DFT results

Task: estimate the one-shot HSE06 on r²SCAN+rVV10 orbitals and geometries result for an unsupported (110) nanosheet of 2 cation layers taken from the Pbcn polymorph of TiO₂ (isostructural with α-PbO₂) (hkl relative to a 4.5 Å × 5.5 Å × 4.9 Å cell, unpassivated) (remark: not checked against measurements; these methods wrongly put other TiO2 phases below rutile).
Answer: energy relative to bulk rutile (P42/mnm) 445.5 meV per cation and energy of the bulk counterpart above bulk rutile (P42/mnm) -8.7 meV per cation